1T-TaS2 in P-3m1, V substituting for Ta, 1 in 9 by DFT-r2SCAN (remark: doubtful: it includes the strain energy of another functional's geometry) → substitution energy -0.25 eV
ScAu$_5$ in P$\bar{6}$2m, #189, point defect Cd$_{Au}$ (next to 10 Au and 2 Sc), 1 in 30 by DFT (LDA) (remark: doubtful: it includes the strain energy of another functional's geometry) → substitution energy -0.25 eV
fluorite-type PtSn$_2$, point defect Ta$_{Pt}$, 1 in 8 by DFT (LDA) (remark: doubtful) → substitution energy 2.75 eV
Zr$_3$Co$_8$In in P3m1, #156, point defect Pd$_{Co}$ (site 2 of 4), 1 in 24 by DFT-PBEsol → substitution energy -0.18 eV
Ca4IrO6 in R-3c, Mg substituting for Ca (6-fold site), 1 in 16 by SevenNet-l3i5 (machine-learned potential) → substitution energy 0.68 eV
ZnGeO3 in Pnma, As substituting for Zn, 1 in 8 by DFT-PBEsol → substitution energy 3.10 eV
Ni$_5$SnGe in P4/mmm, #123, point defect Si$_{Ge}$, 1 in 4 by PET-MAD-S 1.6 (machine-learned potential) → substitution energy -0.74 eV
Y$_6$Bi$_2$Sb$_3$Te in P$\bar{1}$, #2, point defect In$_{Sb}$ (site 1 of 2), 1 in 9 by BEEF-vdW (remark: doubtful: it includes the strain energy of another functional's geometry) → substitution energy 2.03 eV